Simulation summary

AuRb2TaTe4 [Fddd] by r2SCAN+rVV10 => distance between the nearest tantalum and tellurium atoms 2.64 Å, distance between the nearest gold and tellurium atoms 2.74 Å, distance between the nearest rubidium and tellurium atoms 3.67 Å
Ca2Zn2Al [C2/m] by r2SCAN => distance between the nearest zinc and aluminum atoms 2.59 Å, NN Zn–Zn separation 2.59 Å, distance between the nearest calcium and zinc atoms 3.10 Å
SrFeTi(PO4)3 [R3c] by r2SCAN+U => distance between the nearest phosphorus and oxygen atoms 1.51 Å, distance between the nearest titanium and oxygen atoms 1.91 Å, distance between the nearest iron and oxygen atoms 1.94 Å, distance between the nearest strontium and oxygen atoms 2.53 Å
GaNpO [Pmmn] by r2SCAN => distance between the nearest neptunium and oxygen atoms 2.35 Å, NN Ga–Ga separation 2.58 Å
CaCuO5Te [C2/c] by r2SCAN => distance between the nearest tellurium and oxygen atoms 1.90 Å, distance between the nearest copper and oxygen atoms 1.91 Å, distance between the nearest calcium and oxygen atoms 2.37 Å
Ba6PtAu2In [R3] by r2SCAN => distance between the nearest barium and platinum atoms 3.16 Å, distance between the nearest barium and gold atoms 3.30 Å, distance between the nearest barium and indium atoms 3.53 Å
CuFePt2 [P4/mmm] by r2SCAN => distance between the nearest iron and platinum atoms 2.65 Å, distance between the nearest platinum and copper atoms 2.65 Å
C12H16Cu2N8 [Fdd2] by r2SCAN+rVV10 => distance between the nearest carbon and hydrogen atoms 1.08 Å, distance between the nearest carbon and nitrogen atoms 1.17 Å, distance between the nearest copper and carbon atoms 1.83 Å
BiPSi [Cc] by r2SCAN+rVV10 => distance between the nearest silicon and phosphorus atoms 2.25 Å, distance between the nearest silicon and bismuth atoms 2.72 Å
AsC2Mn4Zn [P-6m2] by r2SCAN => distance between the nearest manganese and carbon atoms 1.95 Å, distance between the nearest manganese and arsenic atoms 2.48 Å, distance between the nearest manganese and zinc atoms 2.68 Å
V4Ru4Pt5 [I4/m] by r2SCAN => distance between the nearest vanadium and platinum atoms 2.62 Å, distance between the nearest vanadium and ruthenium atoms 2.64 Å
C12H24CdCl6N4O2 [P-1] by r2SCAN+rVV10 => distance between the nearest hydrogen and oxygen atoms 0.97 Å, distance between the nearest nitrogen and hydrogen atoms 1.03 Å, distance between the nearest hydrogen and carbon atoms 1.08 Å, NN C–C separation 1.38 Å, distance between the nearest hydrogen and chlorine atoms 2.12 Å, distance between the nearest cadmium and chlorine atoms 2.61 Å